[PET-OMat-S (machine-learned potential)] TiZn2Si (space group P4/mmm): bulk modulus K = 113 GPa
[SevenNet-0 (machine-learned potential)] Li2GaRhO4 (space group P2/m): bulk modulus K = 123 GPa
[HSE06 hybrid DFT] Y2Ni2Te (space group P-6m2): bulk modulus K = 80 GPa
[Stillinger-Weber (force field)] Zn5S3SeTe (space group R3m): bulk modulus K = 100 GPa
[PET-OMAD-S (machine-learned potential)] PdAl2 (space group Fm-3m): bulk modulus K = 122 GPa
[MACE-MPA-0 (machine-learned potential)] GaGeAs (space group R-3m): bulk modulus K = 61 GPa
[PET-OMat-S (machine-learned potential)] Cs4TlI4Cl (space group I4): bulk modulus K = 9 GPa
[DFT (PBEsol)] Ca6Mg2Cu3Ag (space group I4mm): bulk modulus K = 34 GPa
[PET-MAD-S 1.6 (machine-learned potential)] MgCd2Be2Te5 (space group I-4m2): bulk modulus K = 44 GPa
[SevenNet-l3i5 (machine-learned potential)] Sr6AlFeO2 (space group Fm-3m): bulk modulus K = 33 GPa
[PET-OMAD-S (machine-learned potential)] LiAgIn2Te4 (space group I-4): bulk modulus K = 33 GPa
[PET-OMAD-S (machine-learned potential)] Ca2Pt5AuAl4 (space group Cmmm): bulk modulus K = 132 GPa